(110) tetragonal Al1 Ni1 Ru1 Ta1 surface (P4mm), film thickness 6.4 Å by GGA-PBE → near-Fermi-level density of states (DOS, window half-width ≈ 0.2 eV) 0.847 states/eV per atom
(001) monoclinic Fe1 S4 Ti2 surface (C2/m), film thickness 5.0 Å by r2SCAN+rVV10 (remark: doubtful) → near-Fermi-level density of states (DOS, window half-width ≈ 0.2 eV) 0.587 states/eV per atom
(100) tetragonal B2 V3 surface (P4/mbm), film thickness 5.7 Å by GGA-PBEsol → near-Fermi-level density of states (DOS, window half-width ≈ 0.2 eV) 0.910 states/eV per atom
MnP-type nickel monosilicide by PW91 → near-Fermi-level density of states (DOS, window half-width ≈ 0.2 eV) 0.286 states/eV per atom
orthorhombic Mo3 N2 Ti1 (Imm2) by GGA-PBEsol → near-Fermi-level density of states (DOS, window half-width ≈ 0.2 eV) 0.382 states/eV per atom, G_H 156.1 GPa, polycrystalline Young's modulus (Hill) 396.4 GPa
HfZrTaSe6 (P312), sheet, 2 layers by PBE+D3(BJ) → near-Fermi-level density of states (DOS, window half-width ≈ 0.2 eV) 0.384 states/eV per atom
TiNbSi4 (F222), (110) surface, 8.4 Å film by DFT-LDA → near-Fermi-level density of states (DOS, window half-width ≈ 0.2 eV) 0.490 states/eV per atom
(110) beta-cobalt monoaluminide surface, film thickness 7.9 Å by GGA-PBEsol → near-Fermi-level density of states (DOS, window half-width ≈ 0.2 eV) 0.693 states/eV per atom